When HfZr2GeO8 (space group #38) is calculated with GGA-PBEsol, the ρ is 7.182 g/cc, the mean NN distance is 1.961 Å, the a is 3.561 Å, the unit-cell parameter b is 6.903 Å, the lattice parameter c is 10.56 Å and the mean bond length between the Ge site and its 4 nearest neighbours is 1.903 Å.
When LiAu (space group R-3m) is calculated with SCAN (remark: doubtful: it includes the strain energy of another functional's geometry), the relative energy E_rel vs. the CsCl-type polymorph is 154.2 meV/atom.